DFT results

r2SCAN gives TiYB4 (space group Pmma, orthorhombic) (2/2 SL) a Ti–neighbour distance averaged over the 12 closest atoms of 2.514 Å.